DFT results

1. isolated Co adatom on Cu(100) with 25% Cr in the top layer: PBEsol (remark: the added element's arrangement is assumed) ΔE$_{ex}$ (exchange with a surface atom) -0.244 eV
2. one adsorbed Zr atom on an Au(100) substrate: r2SCAN+rVV10 (remark: the adatom is metastable, as it's lower once it enters or rearranges the surface) ΔE$_{ex}$ (exchange with a surface atom) -1.268 eV
3. isolated Co adatom on Ru(0001) with 25% Ge in the top layer: PBEsol (remark: the added element's arrangement is assumed) ΔE$_{ex}$ (exchange with a surface atom) -1.331 eV
4. single Cu atom adsorbed on the Al(111) surface at a biaxial tensile strain of 1.5%: r2SCAN+rVV10 ΔE$_{ex}$ (exchange with a surface atom) -0.391 eV
5. one adsorbed Ti atom on an Fe(100) substrate: RPBE (remark: functionals disagree on its spin) ΔE$_{ex}$ (exchange with a surface atom) -0.353 eV